Computed values

crystal; symmetry; system; theory; only stable charge state [e]
Al4Sb3As; P-43m; Er on Al's site, an ordered alloy; r²SCAN+rVV10 with HSE06 band edges; 0.00